Simulation summary

Hf$_{0.5}$Zr$_{0.5}$O$_{2}$ (monoclinic, P21/c) with anion-site fractions of 3.12% N and 3.12% F, fully relaxed, single Hf$_{16}$Zr$_{16}$O$_{60}$N$_{2}$F$_{2}$ SQS; DFT (PBEsol); mean static permittivity (at fixed strain) 19.1; lowest principal static permittivity (at fixed strain) 16.1; middle principal static permittivity (at fixed strain) 20.0; highest principal static permittivity (at fixed strain) 21.2
(B, Ta) co-doped rutile TiO$_{2}$ with 1 B and 1 Ta on Ti sites in 16 formula units, lowest in energy of the configurations sampled, zero-stress P1 structure, undistorted rutile axes a ≤ b, monodomain at 0 K with strain held fixed; r²SCAN+rVV10 with PBEsol's Born charges and ε∞ (remark: this method missed its lab check; the rutile cell can't hold a distortion that may lower it; the cell is polar, so this may be a frozen ferroelectric's response; undoped rutile TiO2 comes out much too soft); mean static permittivity 146; static permittivity along a 132; static permittivity along b 134; static permittivity along c 174
cation-codoped polar orthorhombic Hf$_{0.5}$Zr$_{0.5}$O$_{2}$ containing Ge (6.25% of cation sites) and Ce (6.25% of cation sites), fully relaxed, single Hf$_{14}$Zr$_{14}$Ge$_{2}$Ce$_{2}$O$_{64}$ SQS; DFT-LDA; mean static permittivity (at fixed strain) 25.5; static permittivity along the long axis a (at fixed strain) 20.8; static permittivity along b (at fixed strain) 27.1; static permittivity along the polar axis c (at fixed strain) 28.7
polar orthorhombic (Pca21) HfO2 with Se on 6.25% of the anion sites, stress-free, Hf32O60Se4 cell; DFT (PBEsol); mean static permittivity (at fixed strain) 25.7; static permittivity along the long axis a (at fixed strain) 25.1; static permittivity along b (at fixed strain) 25.9; static permittivity along the polar axis c (at fixed strain) 26.2
monoclinic (P21/c) Hf0.5Zr0.5O2 with La on 6.25% of the cation sites and H on 3.12% of the anion sites, stress-free, one quasi-random Hf15Zr15La2O62H2 cell; hybrid DFT (HSE06); mean static permittivity (at fixed strain) 18.8; lowest principal static permittivity (at fixed strain) 15.9; middle principal static permittivity (at fixed strain) 19.7; highest principal static permittivity (at fixed strain) 20.9
Ca/Ta co-doped tetragonal HfO$_{2}$ (P42/nmc) with 3.12% Ca and 6.25% Ta on the cation sites, fully relaxed, single Hf$_{29}$Ta$_{2}$CaO$_{64}$ SQS; DFT (PBEsol) (remark: the same calculation in r2SCAN+rVV10 missed its lab check; the tetragonal cell is distorted, and is tetragonal only on average); mean static permittivity (at fixed strain) 30.1; lowest principal static permittivity (at fixed strain) 25.7; middle principal static permittivity (at fixed strain) 31.8; highest principal static permittivity (at fixed strain) 32.8
perovskite BaTiO$_{3}$ supercell of 8 formula units with 2 Ba replaced by Na and 1 O removed, lowest-energy config. found, stress = 0, SG Pm, pseudocubic a ≤ b ≤ c, single domain, 0 K, const. strain; r²SCAN+rVV10 with PBEsol's Born charges and ε∞ (remark: this method missed its lab check; a very soft mode makes the permittivity uncertain along one axis; the cell is polar, so this may be a frozen ferroelectric's response; its force constants are noisier than usual); mean static permittivity 290; static permittivity along a 780; static permittivity along b 61.0; static permittivity along c 23.0
perovskite superlattice with BaTiO$_{3}$ and BaSnO$_{3}$ layered parallel to the (111) plane, 2/2 cation-layer stacking, stress-free R$\bar{3}$m structure, a$_{pc}$ ≤ b$_{pc}$ ≤ c$_{pc}$, monodomain, fixed strain, T = 0 K; DFT (PBEsol) (remark: the same calculation in r2SCAN+rVV10 missed its lab check); mean static permittivity 550; static permittivity normal to the layers 44.6; static permittivity along a 550; static permittivity along b 550; static permittivity along c 550
monoclinic (P21/c) HfO2 with Pr on 18.8% of the cation sites and compensating vacancies on 4.69% of the O sites, stress-free, one quasi-random Hf26Pr6O61 cell; hybrid DFT (HSE06); mean static permittivity (at fixed strain) 18.1; lowest principal static permittivity (at fixed strain) 16.1; middle principal static permittivity (at fixed strain) 18.1; highest principal static permittivity (at fixed strain) 20.0
cation-codoped polar orthorhombic ZrO$_{2}$ containing Si (3.12% of cation sites) and Sn (3.12% of cation sites), fully relaxed, single Zr$_{30}$SiSnO$_{64}$ SQS; DFT (PBEsol); mean static permittivity (at fixed strain) 28.1; static permittivity along the long axis a (at fixed strain) 22.6; static permittivity along b (at fixed strain) 31.1; static permittivity along the polar axis c (at fixed strain) 30.4
perovskite CaTiO$_{3}$ with 1 Zn_Ti and 2 Nb_Ti substitutions in 8 formula units, most favorable arrangement found, cell and ions relaxed, space group P1, pseudo-cubic axes with a ≤ b ≤ c, monodomain fixed-strain response at 0 K; DFT-LDA (remark: the same calculation in r2SCAN+rVV10 missed its lab check; the cell is polar, so this may be a frozen ferroelectric's response; r2SCAN+rVV10 overestimates undoped CaTiO3's permittivity); mean static permittivity 137; static permittivity along a 146; static permittivity along b 187; static permittivity along c 76.9
Sc/Mo co-doped tetragonal Hf$_{0.5}$Zr$_{0.5}$O$_{2}$ (P42/nmc) with 12.5% Sc and 6.25% Mo on the cation sites, fully relaxed, single Hf$_{13}$Zr$_{13}$Sc$_{4}$Mo$_{2}$O$_{64}$ SQS; r²SCAN+rVV10 (remark: this method missed its lab check); mean static permittivity (at fixed strain) 41.6; lowest principal static permittivity (at fixed strain) 23.1; middle principal static permittivity (at fixed strain) 43.4; highest principal static permittivity (at fixed strain) 58.2
P21/c-phase Hf$_{0.5}$Zr$_{0.5}$O$_{2}$ with 3.12% of the cation sites taken by Ga and 1.56% of the anion sites taken by F, fully relaxed, single Zr$_{16}$Hf$_{15}$GaO$_{63}$F SQS; DFT (r2SCAN); mean static permittivity (at fixed strain) 18.6; lowest principal static permittivity (at fixed strain) 15.4; middle principal static permittivity (at fixed strain) 19.5; highest principal static permittivity (at fixed strain) 20.9
polar o-HfO$_{2}$ with 6.25% of the cations replaced by Ag and 4.69% of the O sites left vacant as compensation, fully relaxed, single Hf$_{30}$Ag$_{2}$O$_{61}$ SQS; DFT (PBEsol); mean static permittivity (at fixed strain) 23.3; static permittivity along the long axis a (at fixed strain) 20.7; static permittivity along b (at fixed strain) 23.6; static permittivity along the polar axis c (at fixed strain) 25.6
polar o-ZrO$_{2}$ with 12.5% of the cations replaced by Tb and 3.12% of the O sites left vacant as compensation, fully relaxed, single Zr$_{28}$Tb$_{4}$O$_{62}$ SQS; DFT (r2SCAN) (remark: a more distorted form of the stress-free polar phase is lower); mean static permittivity (at fixed strain) 26.7; static permittivity along the long axis a (at fixed strain) 21.3; static permittivity along b (at fixed strain) 26.7; static permittivity along the polar axis c (at fixed strain) 32.0
perovskite KTaO3 with 2 Nb for Ta in 8 formula units, one quasi-random cell, stress-free, space group P4mm, pseudocubic axes a ≤ b ≤ c, single domain at 0 K and fixed strain; DFT-LDA (remark: the same calculation in r2SCAN+rVV10 missed its lab check; a very soft mode makes the permittivity uncertain along one axis; functionals disagree over twofold along one direction; functionals disagree on how polar it is; the cell is polar, so this may be a frozen ferroelectric's response; the soft mode is very sensitive to the pseudopotentials); mean static permittivity 510; static permittivity along a 700; static permittivity along b 700; static permittivity along c 144